First-principles data

According to PET-OMat, by classical dynamics, δ-UO3 (element: O, temperature: 1200, vacancies: 2) has a log10 O self-diffusivity (or upper limit) in MD simulations with a universal machine-learned force field at T = 1200 K and 2% O-site vacancy concentration of -6.76 cm²/s, a log₁₀ of the MD-simulated 1200 K O ionic conductivity σ (O vacancy fraction 2%, universal MLIP, may be an upper limit) of -1.25 S/cm and an activation energy of oxygen self-diffusion with 2% vacancies on the oxygen sublattice from molecular dynamics with a universal machine-learning interatomic potential of 0.60 eV.
At the rev-vdW-DF2 level, 3R-TaS2 shows a net magnetic moment μ of 0.00 μB/atom.
According to r2SCAN+rVV10, the (010) CaLa2Ir2 surface (Cmmm) has a surface energy per unit area of 0.69 J/m².
At the r2SCAN level, K2ZnSiO4 (I-4) shows a formation energy of -2.34 eV per atom.
According to VASP (PBE), cation-first InP/Ga3InAs4 at +0.5% strain with Se–Zn pairs (remark: positive if it keeps its carrier in the second material) has a valence band offset of -0.254 eV and a ΔEc of 0.914 eV.
According to r2SCAN, the (001) PdAc2O4 surface (I4/mmm) has a surface energy per unit area of 1.46 J/m².
At the r2SCAN+rVV10 level, Rb2TiCl4F2 (C2/m) shows a formation energy of -2.64 eV per atom.
According to r2SCAN, Ca2DySi3 (Pnma) has a formation energy of -0.68 eV per atom.
At the HSE06+D3 level, MgSnI4 (C2/m) shows a theoretical Eg of 2.53 eV.
According to VASP (PBEsol with hybrid band edges), CuAlO2, doped with 10^15 cm⁻³ Be, grown at 900 °C with anion share 1 and copper share 1 has a base-10 logarithm of the compensating charge per cubic centimeter of 17.3 and a chemical-potential supersaturation of -0.427 eV.
According to r2SCAN, CO2 (Pa-3) has an ε_elec from r2SCAN of 1.94.
At the r2SCAN+rVV10 level, Hf9Pb4C6 (P-3m1) shows an average volume per atom of 16.9 Å^3/atom.
At the PBE level, PdAsTe (P2_13) shows an average volume per atom of 21.9 Å^3/atom.
According to PET-MAD, on a structure that it relaxed and DFT didn't, the (111) Pd6AuBi surface (Fm-3m) has an E_ads(O) (MLIP relaxation and energy) of 1.50 eV, a MLIP adsorption energy of OH (MLIP-relaxed structure) of 0.49 eV and an oxygen adsorption energy minus OH adsorption energy, relaxed and evaluated with a machine-learning interatomic potential of 1.01 eV.
According to PBEsol, FeCo2Sn2S2 (C2/m) has a theoretical density of 7.55 g/cm3 and a density of states at the Fermi level of 0.06 per eV per atom.
At the VASP (PBE, half hole) level, the H3C–Si–CH2–Si(O)(O)–NH2 dimer configuration (strain = −1%) shows a core-level shift (CLS) of O 1s of -0.72 eV and a ΔBE(Si 2p, left atom) of 0.54 eV.
According to VASP (PBEsol with hybrid band edges), AlAs with a GaAs content of 45% and beryllium doping of 10^18.5 cm⁻³, for a growth temperature of 700 °C and an anion share of 0.5 has a log₁₀ of the hole density in cm⁻³ of 18.29, an acceptor ionization energy of 0.0470 eV and a chemical-potential supersaturation of -0.166 eV.
At the the study of a defect (r2SCAN, against HSE06's band edges) level, the point defect H_{i} in Na3IrCl6 (P-31c) shows a defect formation energy E_f (EF at midgap, most favorable chemical potentials) of 1.43 eV.
According to RPBE, the (010) surface of Y2Os5B4 (Fmmm) has a dissociative adsorption barrier of gas-phase N2 (RPBE) of 0.00 eV, a dissociation barrier of adsorbed N2 (RPBE) of 1.20 eV, an ETS for N2 dissociation in RPBE of -0.29 eV, a RPBE molecular adsorption energy of N2 of -1.49 eV and a dissociative chemisorption energy of N2 with fragments on neighbouring sites at the RPBE level of -2.47 eV.
At the band alignment in G0W0 (on r2SCAN's bands) level, the (10-11) Pb3TiO6 surface (R3) shows a G0W0 ionization potential of the most stable surface of 5.79 eV and an E_vac − E_CBM (G_0W_0) of 3.03 eV.
According to r2SCAN+rVV10, La3InI3 (Pm-3m) has a theoretical density of 5.62 g/cm3, an energy relative to the most stable decomposition products of 7 meV atom⁻¹, an atomization energy per atom of 4.09 eV per atom and a density of states at the Fermi level of 0.26 per eV per atom.
At the DFT code (PBEsol) level, Si: silicon with 1 C, 2 O and 1 H added, and 1 Si removed, structure 75df8a shows a relative energy (starting structure = 0) of 0.54 eV.
According to r2SCAN, TlCo2S2 (I4/mmm) (NSP calculation) has a theoretical density of 7.25 g/cm3, an atomization energy per atom of 3.77 eV per atom and a density of states at the Fermi level of 1.623 per eV per atom.
According to r2SCAN, SrPtP (P2_1/c) has a formation energy of -1.19 eV per atom.
According to VASP (PBEsol with hybrid band edges), beryllium-doped InAs containing 47 mol% GaAs, with a dopant concentration of 10^16.1 cm⁻³, after growth in 10^−1 bar of hydrogen at 500 °C and anion share 0.2 followed by annealing at 400 °C (remark: an upper limit) has a base-10 logarithm of the compensating charge per cubic centimeter of 12.
At the r2SCAN+rVV10 level, ZnSnS3 (Cmc2_1) shows a theoretical Eg of 0.54 eV.
According to r2SCAN, Ba2BiNiO6 (Fm-3m) has a theoretical Eg of 0.00 eV.
According to r2SCAN, Zr4In5N3 (P-3m1) has a formation energy of -1.03 eV per atom.
According to r2SCAN, Mg2HfTa6O11 (P-3m1) has a theoretical density of 10.23 g/cm3, an energy relative to the most stable decomposition products of 96 meV atom⁻¹ and an atomization energy per atom of 7.07 eV per atom.
According to r2SCAN+rVV10, the (10-12) Ba3MgS3Cl2 surface (P6_3/mcm) has a surface energy per unit area of 0.61 J/m².
At the rev-vdW-DF2 level, Rb6PtTe (Amm2) shows a net magnetic moment μ of 0.00 μB/atom.
According to our DFT code (r2SCAN), the 4H polytype of SiC containing 10^18 Al dopant atoms/cm³ after growth at 1700 °C with anion share 1 (remark: an upper limit) has a base-10 logarithm of the compensating charge per cubic centimeter of 12.